Simulation summary

Calculations on a Zn atom (bonded to 5 O; 3.29 Å from the defect) at an O vacancy with one H 2.2 Å away (charge -1; as H on metal; the missing O was bonded to 2 In and 1 Zn; the metals nearest to the vacant site are In at 1.6 Å, Zn at 1.7 Å, In at 2.4 Å, Ga at 3.3 Å and In at 3.5 Å) in amorphous oxide with a metal composition of In:Ga:Zn = 3:1:1 with HSE06 on r2SCAN geometries (remark: such values missed their lab check; a learned potential made the glass; it may ionize in a larger cell; metals trap two of the electrons, and in HSE06 such forms are almost never as stable as charge +1) yield a ⁶⁷Zn quadrupolar coupling constant C_Q of 19.3 MHz. With r2SCAN+rVV10, we obtain for the reaction O-Ni(C5H5)* + H2O + H2O → O-Ni(OH)* + CpH + H2O (co-reactant's ligand exchange; following O-H* + NiCp2 → O-Ni(C5H5)* + CpH; the grafted Ni is bonded to one O of the surface) on hydroxylated α-cristobalite SiO2(101) with 4.9 single silanols per nm² (slab model with a 1.63 nm² lateral cell) a TS distance between the H and O atoms that become bonded of 1.01 Å, a TS distance between the H and C atoms that become bonded of 1.44 Å, a TS distance between the Ni and O atoms that become bonded of 1.87 Å, a R(O-H) in the transition-state geometry, shorter of the two bonds broken of 1.25 Å, a TS bond length of the longer of the two O–H bonds that are cleaved of 1.65 Å and a TS bond length r(Ni–C), shortest of 5 bonds broken in the reaction of 2.01 Å. Calculations on Al/Cl co-substituted polar orthorhombic ZrO2, Al at 6.25% of the cation sublattice and Cl at 3.12% of the anion sublattice (unstressed, one Zr30Al2O62Cl2 special quasi-random structure, single-domain, long axis labelled 1, positive 3 along the polarization relative to the fluorite parent phase) with PBEsol (remark: not checked against measurements) yield an elastic stiffness constant C44 of 76 GPa, an elastic stiffness constant C55 of 58 GPa and an elastic stiffness constant C66 of 97 GPa. Calculations on substitutional Ca on the Ga site in beta-gallia (No. 12) (charge 0, spin 1/2, on the Ga site with 6 O at a mean 2.00 Å, about C1 symmetry, nucleus: O with 3 Ga at 1.84 to 1.97 Å, 2.81 Å from the atom with the most spin) with HSE06 yield a principal component of A(¹⁷O) with the smallest absolute value of -1.80 MHz, a principal component of A(¹⁷O) with the second-largest magnitude of -2.06 MHz, a ¹⁷O principal hyperfine coupling constant (largest in magnitude) of -32.5 MHz and a core spin-polarisation contribution to A_iso(¹⁷O) of 8.43 MHz.